Simulation summary

Task: estimate the GGA-PBEsol result for sulfur at the asymmetric (10 -6 -4 1)/(8 -6 -2 -9) grain boundary with 70° misorientation in hexagonal close-packed ruthenium (lowest arrangement found, 7.94 solute atoms per nm²) (remark: not checked against measurements; the solute changed the boundary's structure; a lower structure may exist).
Answer: segregation energy from its most stable site in bulk Ru (negative if bound) (mean per solute atom) -2.92 eV